{"formula": "Zr6NO", "sg": "R-3", "xc": "HSEsol", "density of states within about 0.4 eV of the Fermi level [states/eV per atom]": 0.456}
{"formula": "Ta3Mn", "sg": "Pm-3n", "case": "neutral Mn-on-Ta antisite, 32-atom cell", "xc": "DFT (r2SCAN)", "density of states within about 0.4 eV of the Fermi level [states/eV per atom]": 0.954}